Na2AgVSe4 [Pc] by r²SCAN+rVV10 → enthalpy of formation -0.81 eV/atom
Li2HgGeTe4 [Pm] by r2SCAN → enthalpy of formation -0.46 eV/atom
NbNiAl [F-43m] by r2SCAN → enthalpy of formation -0.40 eV/atom
Ca2Al7Si [P4mm] by r2SCAN → enthalpy of formation -0.22 eV/atom
Ag44O15 [P2/m] by r2SCAN → enthalpy of formation -0.12 eV/atom
CsCl-type LuMg by r2SCAN → enthalpy of formation -0.05 eV/atom
BeO [F-43m] by r2SCAN → enthalpy of formation -2.97 eV/atom [observed: BeO (α, P63mc): formation enthalpy = -145.4 kcal/mol, or -3.153 eV/atom (298 K)]
Ge2BrCl7 [R3m] by rev-vdW-DF2 → enthalpy of formation -0.97 eV/atom
zinc polonide (ZnPo) [F-43m] by r²SCAN+rVV10 → enthalpy of formation -0.27 eV/atom
BaMg3S4 [Pm] by r2SCAN → enthalpy of formation -1.68 eV/atom
ruthenium(VIII) oxide (RuO4) [I-43m], spin polarisation off by r²SCAN+rVV10 → enthalpy of formation -0.66 eV/atom [observed: RuO4 (monoclinic, C2/c): formation enthalpy = -240 kJ/mol, or -0.497 eV/atom (298 K)]
Bi4ZrTi2O12 [Aea2] by r2SCAN → enthalpy of formation -2.31 eV/atom